Crystal	Space group	System	Method	Remark	Work function [eV]	observed
trigonal GeSSe	#156	freestanding sheet, N = 2 layers	DFT-LDA	doubtful	5.98	-
C40 tungsten disilicide	-	(0001) surface, 13.3 Å thick	DFT (PBE)	-	4.27	WSi2 (I4/mmm): work function 4.7 eV (300 K)